Ir_n (n = 5) on an α-cristobalite SiO2(101) slab carrying 4.9 surface Si-CH3 units per nm² (lowest heaped or upright form) was studied in r²SCAN+rVV10, where its shortest Ir-Ir internuclear distance in the cluster equals 2.42 Å, its shortest bond length to surface H equals 1.73 Å, its cluster charge by Bader (QTAIM) partitioning equals -0.01 e, its total Hirshfeld spin moment of the cluster equals 1.0 μ_B and its adhesion energy of the cluster to the support, without cluster relaxation energy (positive = attractive) equals 2.61 eV.